r²SCAN+rVV10 predicts that the reaction Zr-O + HF → Zr-F + H-O of one molecule with one Zr-O bond in non-crystalline Zr2Al2O7 (at one 2.03 Å bond picked for a low transition state, with the attacked Zr bonded to 7 O, and the leaving O to 1 Al and 2 Zr at angles of 104° and 129° to the bond) (remark: this method missed its lab check on reaction energies; a learned potential made the glass; other bonds change too; the search is unsure in glasses with a metal; the molecule falls apart with no barrier; the attacked bond doesn't fully break) has an energy of the product minus that of the free molecule plus the empty glass of -0.88 eV. DFT-r2SCAN predicts that an In atom (bonded to 7 O at 2.05 to 2.55 Å) in amorphous indium gallium zinc oxide with an atomic ratio of In:Ga:Zn = 4:1:1 (defect-free, quenched sample 3) (remark: such values missed their lab check, which had only other elements; a learned potential made the glass) has an indium-115 quadrupolar coupling C_Q of -326 MHz and an asymmetry η_Q of the quadrupole coupling tensor of 0.50. DFT-r2SCAN gives an O atom (bonded to 4 In; 3.46 Å from the defect) at an O vacancy (charge +2; the missing O was bonded to 1 In and 2 Zn; nearest metals Zn at 2.2 Å, In at 2.4 Å, Zn at 3.0 Å, Ga at 3.1 Å and Ga at 3.2 Å) in InGaZnO4 in a low-density amorphous state at 5.24 g/cm³ (remark: such values missed their lab check; a learned potential made the glass) a ¹⁷O quadrupole coupling constant (C_Q) of -2.75 MHz and an asymmetry η_Q of the quadrupole coupling tensor of 0.69. harmonic transition-state theory on RPBE//rev-vdW-DF2 predicts that the decomposition of Al(CH3)3* to Al(CH3)2* + CH3* on the (110) face of CoAl terminated by both aluminum and cobalt and carrying 14.3 Al adatoms per square nanometer (0.91 nm² cell) (remark: no saddle, as the path falls straight to the products; may be too fast, as any rise to the separated fragments isn't counted; DFT didn't follow the whole path) has a reactive sticking coefficient at 300 °C (log10) of -0.3. r²SCAN-D4/SMD//B3LYP-D4 with 12 explicit outer waters predicts that aqueous-phase ligand substitution ([Ag(H2O)4]⁺ + C3H4N2 → [Ag(C3H4N2)(H2O)2]⁺ + 2 H2O) (ligand, in any protonation state: pyrazole) (remark: the same calculation in ωB97M-V/SMD missed its lab check; the method's mean absolute error on like measurements is 1.9 log units) has a log K for binding at 25 °C of 3.6. PBEsol on HSE06 geometries gives the Cu–N complex (Cu(i)–N(O)) in quartz (SiO2) (space group P3221) (charge +2, spin 1, about C1 symmetry) an integrated spin density summed over all Cu sites of 0.64 electrons, an integrated spin density summed over all N sites of 0.82 electrons, an integrated spin density summed over all O sites of 0.53 electrons and an integrated spin density summed over all Si sites of 0.01 electrons. harmonic transition-state theory on rev-vdW-DF2 predicts that SiH3N(CH3)2* → SiH2N(CH3)2* + H* on the Si-terminated C54-TiSi2(111) surface (remark: this method missed its lab check on barriers) has a log10 of the forward rate coefficient in s⁻¹ at 200 °C of 12.9, a log10 of the forward rate coefficient in s⁻¹ at 300 °C of 12.9, a log10 of the forward rate coefficient in s⁻¹ at 400 °C of 12.9, a log10 of the reverse rate coefficient in s⁻¹ per surface site at 300 °C, for unit coverages of the reacting species of 8.8 and a reactive sticking coefficient at 300 °C (log10) of 0.0. rev-vdW-DF2 gives subsurface interstitial O under the Si-terminated NbSi2(10-12) surface (1.0 O atoms/nm², most stable site 2.15 to 4.3 Å deep) a signed vertical distance of O above the clean slab's top atoms of -3.44 angstrom, an O–Si nearest-neighbour distance of 1.74 angstrom and a net charge on oxygen (Bader partitioning) of -1.63 e. scalar-relativistic MP2 gives an isolated pair of neutral Ag and Cs atoms (lowest electronic state found, head-on collision, by centre-of-mass energy) (remark: not checked against measurements) a distance of closest approach at 1000 eV of 0.731 angstrom and a distance of closest approach at 3000 eV of 0.527 angstrom. rev-vdW-DF2//r²SCAN+rVV10 predicts that the reaction Sn* + F* + HCl(g) → SnCl* + HF(g) at a top Sn atom (originally bonded to 5 O and 1 F) on fluorinated rutile SnO2(110) (9.3 F/nm²) (1.29 nm² cell) (remark: not checked against measurements; sensitive to the slab's thickness) has a reaction energy of the ligand's uptake of -0.25 eV. harmonic transition-state theory on RPBE//rev-vdW-DF2 gives the reaction CHC(CH)NCH* → CHCCH* + HCN* on Si-terminated CoSi2(111) a log10 of the forward rate coefficient in s⁻¹ at 200 °C of 2.3, a log10 of the forward rate coefficient in s⁻¹ at 300 °C of 4.2, a log10 of the forward rate coefficient in s⁻¹ at 400 °C of 5.6 and a log10 of the reverse rate coefficient in s⁻¹ per surface site at 300 °C, for unit coverages of the reacting species of 4.6. r²SCAN + Landauer transport predicts that Mn_Al substitution at the (101)[010] STGB in θ-CuAl2 (4.34 solute atoms per nm²) (remark: this method missed its lab check on pure metals' clean boundaries; a lower structure of the clean boundary exists; what a magnetic solute adds depends strongly on the functional; may not be converged) has a spin-up resistance-area product of 1.66 fΩ m² and a RA_↓ of 2.14 fΩ m². DFT-r2SCAN gives O-site N in amorphous Ga-Zn mixed oxide ([Ga]:[Zn] = 1:2) (at an O site originally bonded to Ga at 1.83 Å, Ga at 1.85 Å, Zn at 1.99 Å) (remark: a learned potential made the glass; not checked against measurements, and a related check on crystals missed; a single hole may be bound too weakly; one site in one model) an effective correlation energy U_eff of 0.37 eV. harmonic transition-state theory on rev-vdW-DF2 predicts that the reaction Ni(Me-amd)* → Ni* + Me-amd* on Al/Ni-terminated NiAl(110) precovered with 5.3 Al(CH3) per nm² (0.94 nm² cell, Me-amd: N,N'-dimethylacetamidinate) (remark: this method missed its lab check on clean surfaces' barriers; an adsorbed state may be short-lived; the saddle has no imaginary mode on a rigid slab) has a log10 of the forward rate coefficient in s⁻¹ at 200 °C of 7.3, a log10 of the forward rate coefficient in s⁻¹ at 300 °C of 8.2, a log10 of the forward rate coefficient in s⁻¹ at 400 °C of 8.9 and a log10 of the reverse rate coefficient in s⁻¹ per surface site at 300 °C, for unit coverages of the reacting species of 3.9. r²SCAN + one-dimensional multiphonon theory with HSE06 coupling gives substitutional vanadium in diamond cubic Si (space group Fd-3m) (net spin 1 μB at charge 0 and 2 μB at charge -1) (remark: the spin is unsure; other routes probably dominate; such values missed their lab check badly, and real capture can be far faster) a direct multiphonon hole capture cross-section at 300 K, charge state -1 of 1.7e-19 cm². r²SCAN + Boltzmann transport with a constant mean free path predicts that LuRu (space group Pm-3m) (r2SCAN structure) (remark: not checked against measurements) has a Δρ_⊥/ρ_0 (orbital, averaged over three axes, Bλ = 100 T·nm) of 0.81 %, a Δρ_⊥/ρ_0 (orbital, averaged over three axes, Bλ = 1000 T·nm) of 21 %, a longitudinal orbital MR ratio [ρ(B) − ρ(0)]/ρ(0) at Bℓ = 100 T nm, three-axis mean of 0.37 % and a longitudinal orbital MR ratio [ρ(B) − ρ(0)]/ρ(0) at Bℓ = 1000 T nm, three-axis mean of 8.4 %. RPBE predicts that HBr/(2×2)-O/Ru(0001) with a quarter monolayer of hcp-site O (coverage 0.99 per nm², intact) (remark: not checked against measurements; at best metastable, as a reacted form is lower in r2SCAN+rVV10) has an E_ads (negative for stable adsorption) of -0.13 eV. PBEsol on r²SCAN geometries predicts that the (111) ISF in BN (space group F-43m) (under 3% tensile strain along the plane's normal, counting the work against that constant stress) (remark: not checked against measurements) has a fault energy per unit area of 81.4 mJ/m². LAK on r²SCAN geometries predicts that an H atom (of a hydroxyl; nearest O at 0.987 and 1.84 Å; its O has In at 2.27 Å (which has 6 O), In at 2.27 Å (5 O), In at 2.40 Å (5 O)) at an O vacancy holding two H (charge +2; as one H on metal and a hydroxyl; the missing O was bonded to 3 In; nearest metals In at 1.9 Å, In at 2.1 Å, In at 2.3 Å, In at 3.1 Å and Ga at 3.3 Å) in amorphous indium gallium zinc oxide with an atomic ratio of In:Ga:Zn = 2:1:1 (remark: such values missed their lab check, which had only other elements; a learned potential made the glass) has a ²H quadrupole coupling C_Q (eQV_zz/h) of 0.225 MHz and an asymmetry η_Q of the quadrupole coupling tensor of 0.08. LAK on r²SCAN geometries gives a Ga atom (bonded to 4 O; 3.78 Å from the defect) (the higher in coupling of 2 such) at an O vacancy (charge 0; the missing O was bonded to 3 Ga; nearest metals Ga at 1.4 Å, Ga at 1.6 Å, Ga at 2.3 Å, Zn at 3.2 Å and Ga at 3.3 Å) in non-crystalline Ga-Zn oxide of metal composition Ga:Zn = 2:1 (remark: such values missed their lab check; a learned potential made the glass) a nuclear quadrupole coupling constant C_Q of ⁷¹Ga of 21.2 MHz. optB88-vdW//rev-vdW-DF2 gives the cleavage of Si(CH3)(OC(CF3)(CHC(CF3)(O))) adsorbed on Ir(111) into surface-bound SiOC(CF3)(CHC(CF3)(O)) and CH3 fragments (remark: not checked against measurements) a surface reaction energy ΔE, each adsorbate in its own cell of 0.75 eV. PBEsol + non-self-consistent spin-orbit coupling on rescaled r²SCAN geometries predicts that a free-standing 1.03 nm diameter [010] nanowire of PtSi (space group Pnma) (20 atoms per repeat, as Pt10Si10, 300 K, current along the wire) (remark: not checked against measurements) has a ballistic conductance of 4.91 G₀, a ballistic electrical conductance divided by cross-section area of 0.459 ×10¹⁵ S/m², a specific ballistic conductance (G/A) divided by its bulk value of 1.13 and a conductivity ratio σ/σ_bulk assuming equal, constant relaxation times of 0.698. scalar-relativistic CCSD(T) predicts that a free pair of neutral hydrogen and tellurium atoms (lowest electronic state found, relative to the separate atoms) (remark: not checked against measurements) has an E_int at R = 0.05 Å of 9689.3 eV, an E_int at R = 0.07 Å of 6046.8 eV, an E_int at R = 0.1 Å of 3509.1 eV, an E_int at R = 0.125 Å of 2426.9 eV, an E_int at R = 0.15 Å of 1772.2 eV and an E_int at R = 0.2 Å of 1058.7 eV. rev-vdW-DF2 predicts that splitting of CHCO* into co-products CH* and CO* on the (110) face of tungsten has a d(C–C) at the saddle point for the bond being cleaved of 1.92 angstrom, a magnitude of the imaginary vibrational wavenumber at the saddle point, slab kept rigid of 341 cm^-1, a Bader charge on the adsorbate in the transition state (net) of -1.58 e and a ZPE correction to E_a,fwd of -0.05 eV.